[r²SCAN] InGaZnO4 in the amorphous state, H atom (neighbours Ga at 1.59 Å (which has 3 O), In at 2.39 Å (5 O); nearest O at 2.30 and 2.60 Å) at an O vacancy holding one H (charge -1; as H on metal; the missing O was bonded to 1 In, 2 Ga and 1 Zn; nearest metals Ga at 1.8 Å, Ga at 2.1 Å, In at 2.3 Å, Zn at 2.4 Å and In at 3.7 Å) (remark: such values missed their lab check, which had only other elements; a learned potential made the glass; metals trap two of the electrons, and in HSE06 such forms are almost never as stable as charge +1): quadrupole coupling C_Q of ²H = 0.069 MHz, field-gradient asymmetry η = 0.06